Relaxed structures from a DFT study of cyclo[C(CH3)(SiH3)CHCHCHCH] adsorbed on Si-terminated HfSi(210) (axes b < c < a)

They can include metastable forms and reference structures, such as a clean host or a free molecule. Learned potentials proposed many of the starting structures, and made any amorphous part.

A slab (C6H10Hf24Si25), relaxed in rev-vdW-DF2 with the first 20 atoms held:
65
Lattice="11.48 0 0 -4.7718 9.3161 0 0 0 25" pbc="T T F"
Si 0.788 1.233 6
Si 4.815 4.577 6
Si -1.598 5.891 6
Si 2.429 9.235 6
Hf 9.566 1.217 6.156
Hf 3.223 2.393 6.156
Hf 7.18 5.875 6.156
Hf 0.837 7.051 6.156
Hf 6.514 2.595 6.669
Hf 0.172 3.771 6.669
Hf 4.129 7.253 6.669
Hf -2.214 8.428 6.669
Si 4.923 0.411 6.825
Si 8.95 3.754 6.825
Si 2.537 5.069 6.825
Si 6.564 8.412 6.825
Si 2.329 3.303 8.543
Si 7.395 4.618 8.543
Si -0.057 7.961 8.543
Si 5.009 9.276 8.543
Hf 4.69 4.607 8.747
Hf -1.649 5.767 8.747
Hf 2.304 9.286 8.749
Hf 0.734 1.105 8.759
Hf 4.027 1.34 9.238
Hf 9.172 2.489 9.241
Hf 1.64 5.994 9.225
Si 0.069 3.757 9.34
Hf 6.794 7.134 9.25
Si -2.314 8.417 9.343
Si 6.449 2.526 9.399
Si 4.061 7.185 9.379
Hf 2.233 3.352 11.176
Hf 7.362 4.549 11.188
Hf -0.157 8.006 11.17
Si -0.151 2.087 11.338
Si -2.503 6.733 11.325
Si 2.52 7.992 11.264
Hf 4.977 9.16 11.282
Si 4.944 3.331 11.362
Hf 1.579 0.08 11.621
Hf -0.79 4.74 11.619
Hf 4.358 5.935 11.699
Hf 6.741 1.234 11.773
Si 3.948 1.208 12.031
Si 9.042 2.596 12.01
Si 1.583 5.874 12.037
Si 6.727 7.16 12.028
H 9.704 0.127 13.227
H 4.118 6.332 13.649
Si 4.582 7.92 13.721
H 1.08 8.476 14.002
H 5.868 1.817 14.167
C 1.929 9.091 14.292
C 6.714 1.157 14.4
H 5.67 7.731 14.734
C 3.134 8.53 14.956
C 7.893 1.547 15.155
H 8.176 2.576 15.37
H 2.35 6.534 15.374
C 8.562 0.423 15.531
C 2.839 7.361 15.91
H 9.496 0.389 16.093
H 3.766 6.976 16.36
H 2.175 7.691 16.724

A slab (C6H10Hf24Si25), relaxed in rev-vdW-DF2 with the first 20 atoms held:
65
Lattice="11.48 0 0 -4.7718 9.3161 0 0 0 25" pbc="T T F"
Si 0.788 1.233 6
Si 4.815 4.577 6
Si -1.598 5.891 6
Si 2.429 9.235 6
Hf 9.566 1.217 6.156
Hf 3.223 2.393 6.156
Hf 7.18 5.875 6.156
Hf 0.837 7.051 6.156
Hf 6.514 2.595 6.669
Hf 0.172 3.771 6.669
Hf 4.129 7.253 6.669
Hf -2.214 8.428 6.669
Si 4.923 0.411 6.825
Si 8.95 3.754 6.825
Si 2.537 5.069 6.825
Si 6.564 8.412 6.825
Si 2.329 3.303 8.543
Si 7.395 4.618 8.543
Si -0.057 7.961 8.543
Si 5.009 9.276 8.543
Hf 0.739 1.109 8.748
Hf 2.307 9.276 8.745
Hf 4.687 4.622 8.753
Hf -1.658 5.763 8.761
Hf 4.028 1.338 9.247
Hf 1.638 6.006 9.238
Hf 6.793 7.146 9.234
Hf 9.192 2.492 9.25
Si 4.059 7.193 9.347
Si -2.312 8.416 9.346
Si 6.446 2.531 9.381
Si 0.082 3.778 9.39
Si -0.101 2.036 11.245
Hf 2.237 3.338 11.184
Hf 7.319 4.509 11.24
Hf -0.153 8.006 11.189
Hf 4.969 9.189 11.173
Si 4.896 3.327 11.329
Si -2.536 6.718 11.338
Si 2.549 7.989 11.36
Hf 1.6 0.065 11.626
Hf 4.331 5.913 11.617
Hf 6.748 1.269 11.691
Hf -0.825 4.686 11.842
Si 9.114 2.469 12.037
Si 1.601 5.868 12.042
Si 6.637 7.238 12.008
Si 3.968 1.203 12.074
H 7.126 4.814 13.14
H 6.711 1.626 13.662
Si 7 3.262 13.68
C -1.585 3.13 13.987
C -0.694 4.29 14.149
H 10.359 2.153 14.167
H 0.361 4.157 14.397
H 5.82 3.56 14.566
C 8.593 3.419 14.77
C -1.497 5.341 14.771
H -1.133 6.352 14.96
C 8.751 4.875 15.108
H 7.958 5.464 15.573
H 8.427 1.457 15.732
C 8.508 2.517 16.019
H 9.403 2.642 16.648
H 7.626 2.774 16.625

A slab (C6H10Hf24Si25), relaxed in rev-vdW-DF2 with the first 20 atoms held:
65
Lattice="11.48 0 0 -4.7718 9.3161 0 0 0 25" pbc="T T F"
Si 0.788 1.233 6
Si 4.815 4.577 6
Si -1.598 5.891 6
Si 2.429 9.235 6
Hf 9.566 1.217 6.156
Hf 3.223 2.393 6.156
Hf 7.18 5.875 6.156
Hf 0.837 7.051 6.156
Hf 6.514 2.595 6.669
Hf 0.172 3.771 6.669
Hf 4.129 7.253 6.669
Hf -2.214 8.428 6.669
Si 4.923 0.411 6.825
Si 8.95 3.754 6.825
Si 2.537 5.069 6.825
Si 6.564 8.412 6.825
Si 2.329 3.303 8.543
Si 7.395 4.618 8.543
Si -0.057 7.961 8.543
Si 5.009 9.276 8.543
Hf -1.646 5.772 8.748
Hf 0.729 1.111 8.766
Hf 4.691 4.618 8.759
Hf 2.308 9.28 8.765
Hf 4.031 1.345 9.25
Hf 9.175 2.485 9.244
Hf 1.643 5.995 9.204
Hf 6.794 7.132 9.233
Si 0.072 3.761 9.341
Si -2.313 8.427 9.346
Si 6.448 2.537 9.386
Si 4.073 7.184 9.402
Hf 2.245 3.345 11.176
Hf 7.368 4.559 11.182
Hf -0.14 8.013 11.174
Si -2.52 6.755 11.33
Si 2.551 7.97 11.286
Hf 4.962 9.204 11.262
Si -0.143 2.102 11.365
Si 4.955 3.344 11.362
Hf 1.611 0.104 11.629
Hf -0.793 4.769 11.605
Hf 6.783 1.22 11.723
Hf 4.356 5.928 11.786
Si 9.053 2.647 12.003
Si 1.573 5.858 11.968
Si 6.7 7.202 12.012
Si 3.993 1.213 12.072
H 5.268 9.125 13.201
Si 8.595 0.373 13.73
H 7.025 0.915 13.708
H 4.324 5.009 14.199
H 2.212 6.63 14.289
C 4.35 6.086 14.433
C 3.243 6.916 14.483
H 9.11 1.416 14.677
C 5.458 6.78 15.077
C 3.608 8.212 15.08
H 6.463 6.376 15.183
C 5.024 8.004 15.493
H 1.61 8.85 15.695
H 5.63 8.768 15.981
C 2.616 8.739 16.127
H 7.704 0.405 16.51
H 2.555 8.045 16.979

A slab (C6H10Hf24Si25), relaxed in rev-vdW-DF2 with the first 20 atoms held:
65
Lattice="11.48 0 0 -4.7718 9.3161 0 0 0 25" pbc="T T F"
Si 0.788 1.233 6
Si 4.815 4.577 6
Si -1.598 5.891 6
Si 2.429 9.235 6
Hf 9.566 1.217 6.156
Hf 3.223 2.393 6.156
Hf 7.18 5.875 6.156
Hf 0.837 7.051 6.156
Hf 6.514 2.595 6.669
Hf 0.172 3.771 6.669
Hf 4.129 7.253 6.669
Hf -2.214 8.428 6.669
Si 4.923 0.411 6.825
Si 8.95 3.754 6.825
Si 2.537 5.069 6.825
Si 6.564 8.412 6.825
Si 2.329 3.303 8.543
Si 7.395 4.618 8.543
Si -0.057 7.961 8.543
Si 5.009 9.276 8.543
Hf 2.299 9.263 8.745
Hf 0.743 1.11 8.754
Hf 4.68 4.596 8.772
Hf -1.642 5.763 8.751
Hf 4.029 1.341 9.233
Hf 9.181 2.49 9.241
Hf 1.633 6.005 9.233
Hf 6.788 7.148 9.245
Si 6.453 2.512 9.344
Si -2.306 8.416 9.337
Si 0.083 3.768 9.4
Si 4.072 7.175 9.371
Hf 2.264 3.316 11.248
Hf 7.368 4.509 11.181
Si -2.602 6.735 11.242
Hf -0.19 7.946 11.215
Hf 5.006 9.21 11.186
Si -0.152 2.087 11.326
Si 4.987 3.263 11.343
Si 2.611 8.014 11.261
Hf 1.589 0.083 11.617
Hf 6.764 1.23 11.61
Hf 4.428 5.845 11.69
Hf -0.787 4.8 11.753
Si 1.738 5.87 11.928
Si 4.041 1.12 12.016
Si 9.051 2.535 12.061
Si 6.674 7.228 12.1
H 2.214 2.96 13.174
C -0.239 6.616 13.537
Si 3.034 4.298 13.724
H 4.083 5.594 13.67
C 1.271 6.459 13.716
H -0.758 7.571 13.74
H 1.814 7.363 14.027
C -0.793 5.4 14.1
H -1.868 5.195 14.18
C 0.202 4.504 14.454
C 1.542 5.203 14.583
H 3.846 3.516 14.716
H 0.004 3.506 14.851
C 1.816 5.53 16.064
H 2.762 6.084 16.168
H 1.006 6.151 16.481
H 1.891 4.614 16.669
